DFT results

1. AlN(10-10), with one NH2 on each top Al and one H on each top N, reaction N-H* + AlEt3 → N-AlEt2* + C2H6 (first ligand exchange), 0.93 nm² cell: r²SCAN+rVV10 (remark: this method missed its lab check on barriers) ΔE‡ (from the adsorbed state) 1.06 eV, E_TS relative to separated reactants -0.57 eV, energy barrier of the reverse surface reaction, from adsorbed products 2.06 eV